Simulation summary

DFT-PBEsol predicts that monoclinic TaTiNi<sub>10</sub> (C2/m, #12) has an incompressibility of 229 GPa.
HISS gives orthorhombic Al<sub>2</sub>Se<sub>2</sub>Te (Immm, #71) an incompressibility of 58 GPa.
DFT-PBEsol predicts that cubic Ra<sub>2</sub>TlTaO<sub>6</sub> (Fm-3m, #225) has an incompressibility of 138 GPa.
DFT-PBEsol predicts that Mg4NbRh5 (P4/mmm) has an incompressibility of 135 GPa.